Simulation summary

When MgSb2 (P21/c) is calculated with r2SCAN+rVV10, the average volume per atom is 36 Å³/atom. When Sn3Cd2O8 (C2/m) is calculated with r²SCAN, the average volume per atom is 14 Å³/atom. When ordered In0.25Al0.75As (P-43m) is calculated with HSE, the average volume per atom is 24 Å³/atom. We ran HSE on Ga2Sr2O5 (Pbca) and found that its average volume per atom is 14 Å³/atom. When NiSr3O4 (Cmcm) is calculated with r2SCAN+rVV10, the average volume per atom is 14 Å³/atom. We ran r²SCAN on VTaTiO6 (P-421m) and found that its average volume per atom is 11 Å³/atom. We ran GGA-PBEsol on MgVN2 (R-3m) and found that its average volume per atom is 9 Å³/atom. We ran r²SCAN on SrBaF (P4/nmm) and found that its average volume per atom is 41 Å³/atom. We ran r²SCAN on ordered CsSn0.5Ge0.5 (I-4c2) and found that its average volume per atom is 43 Å³/atom. We ran HSE06+D3 on Bi2BaLi2K2 (R-3m) and found that its average volume per atom is 31 Å³/atom. When MgLiSi3As5 (Pna21) is calculated with r²SCAN, the average volume per atom is 22 Å³/atom. We ran r2SCAN+rVV10 on Sn3InAs (Imm2) and found that its average volume per atom is 32 Å³/atom.